Compound, Space group, Case, Functional, Theoretical band gap [eV]
tetragonal Ge2HfSiO6, "P4/mmm, tetragonal", keeping the Ge2HfTiO6 lattice, r²SCAN, 0.87
hexagonal GeZnSSe, "P-6m2, hexagonal", -, HSE06@PBE, 1.18
tetragonal HfSnO4, "P4/mmm, tetragonal", P = 4 GPa, GW (G0W0@LDA), 2.25
V6BiN2, P312, -, PW91, 0.00
orthorhombic InAlPAs, "Pmm2, orthorhombic", under uniaxial strain of -2% in the [100] direction, HSE06, 1.65
tetragonal MnFe3N, "P4/mmm, tetragonal", +2.25% shear deformation between [001] and [110], PBEsol, 0.00
tetragonal TiMoN, "I-4m2, tetragonal", under uniaxial strain of -1% in the [001] direction, PBEsol, 0.00
trigonal MgBrI, "P3m1, trigonal", under uniaxial strain of +1.6% in the [11-20] direction, GW (G0W0@PBE), 4.82